First-principles data

GGA-PBEsol predicts that Ti-site vanadium (site 1 of 2) in Ni13Ti3 (P-6m2, no. 187) (16.7% V-doped) has a spin polarization near the Fermi level of -19.22 %.
BEEF-vdW gives the (110) surface plane of GaCu2Mn (Fm-3m, no. 225) (8.3 Å slab) (remark: doubtful) a spin polarization near the Fermi level of -20.45 %.
r²SCAN gives vanadium-site Mn in VTi3HfN5 (R3m, no. 160) (1/4 substitution) a spin polarization near the Fermi level of 15.78 % and a maximum local spin moment of 3.961 Bohr magnetons.
r²SCAN gives Ni3CoY2Si4 (P-4m2, no. 115) a spin polarization near the Fermi level of 5.21 % and a maximum local spin moment of 0.958 Bohr magnetons.
GGA-PBEsol predicts that the (100) surface of PrAgSb2 (P4/nmm) (4.3 Å film) has a spin polarization near the Fermi level of 76.43 % and a maximum local spin moment of 2.205 Bohr magnetons.
r²SCAN gives Co2Cu9Sb (P-3m1, no. 164) (remark: not the ground state) a spin polarization near the Fermi level of -15.73 % and a maximum local spin moment of 1.954 Bohr magnetons.
r²SCAN predicts that Ru-site Nb in Ru2Ag3LiO6 (C2/m, no. 12) (1/6 substitution) has a spin polarization near the Fermi level of -95.97 %.
LDA predicts that Fe substituting for Ni in Ni2As (Fm-3m) (1 in 16) (remark: doubtful) has a spin polarization near the Fermi level of 1.45 % and a net μ_spin per cell of 1.187 Bohr magnetons.
GGA-PBEsol gives Ba-site Sr in PbFe3Ba4O12 (Im-3m, no. 229) (1/8 substitution) (remark: doubtful) a spin polarization near the Fermi level of -41.21 %.
SOGGA predicts that La substituting for Pr in PrNi2Ge2 (I4/mmm) (1 in 5) has a spin polarization near the Fermi level of 51.93 %, a net μ_spin per cell of 8.05 Bohr magnetons and a maximum local spin moment of 1.860 Bohr magnetons.
HISS predicts that the (110) surface plane of ZnPdRhFe (F-43m, no. 216) (8.4 Å slab) (remark: doubtful) has a spin polarization near the Fermi level of -23.81 %.
GGA-PBEsol predicts that Al-site Hg (next to 6 Al and 6 Co) in Al3CuCo3 (R3m, no. 160) (16.7% Hg-doped) (remark: doubtful) has a spin polarization near the Fermi level of -40.93 %.
MS-PBEl gives Ag2MnAlS4 (I-4) a spin polarization near the Fermi level of 90.21 % and a maximum local spin moment of 4.068 Bohr magnetons.
r2SCAN+rVV10 predicts that Fe substituting for Zn in Sc4ZnN3 (P63/mmc) (25% Fe) (remark: doubtful: the run may have ended in a false, metastable or unconverged electronic or spin state) has a spin polarization near the Fermi level of -4.70 % and a net μ_spin per cell of 1.443 Bohr magnetons.
WC gives AuNiPt4 (P4/mmm, no. 123) (remark: doubtful) a spin polarization near the Fermi level of -17.69 %.
r²SCAN gives the (001) surface plane of Ni2Co (I4_1/amd, no. 141) (10.3 Å slab) (remark: doubtful) a spin polarization near the Fermi level of -75.10 %.
GGA-PBEsol gives the (110) surface of MnFe2Co (Pmm2) (10.2 Å film) (remark: doubtful) a spin polarization near the Fermi level of 13.14 %.
HISS gives Ni7MnMg4 (Cmm2, no. 35) (closely spaced dopants) (remark: doubtful) a spin polarization near the Fermi level of -12.73 % and a net μ_spin per cell of 15.41 Bohr magnetons.
GGA-PBEsol gives the (001) surface plane of Co8Mn (I4/mmm, no. 139) (6.9 Å slab) (remark: doubtful) a spin polarization near the Fermi level of -51.96 %.
GGA-PBEsol gives the (110) surface of Cu3GeO4 (Pmn21) (8.3 Å film) a spin polarization near the Fermi level of -15.95 % and a maximum local spin moment of 0.331 Bohr magnetons.
rev-vdW-DF2 predicts that Ce6Ge3Br4Cl2 (C2/m, no. 12) has a spin polarization near the Fermi level of 75.77 %, a maximum local spin moment of 0.828 Bohr magnetons and a Ce2GeBr2–Ce2GeCl2 mixing energy (P-3m1 endmembers as reference) of 2.456 meV per atom.
GGA-PBEsol predicts that Fe-site Co (site 1 of 2) in Fe2Yb (P6_3/mmc, no. 194) (12.5% Co-doped) has a spin polarization near the Fermi level of -34.95 % and a maximum local spin moment of 1.677 Bohr magnetons.
r2SCAN+rVV10 predicts that O-site F in SnCrO2 (R-3m, no. 166) (1/14 substitution) has a spin polarization near the Fermi level of 7.21 %, a net μ_spin per cell of 20.77 Bohr magnetons and a maximum local spin moment of 2.635 Bohr magnetons.
HSE gives the neutral H interstitial in L21 AlCo2Nb (32-site supercell) (remark: doubtful: the average over energy may be far from the value at the Fermi level itself, and can even change the other way) a spin polarization near the Fermi level of 37.84 %.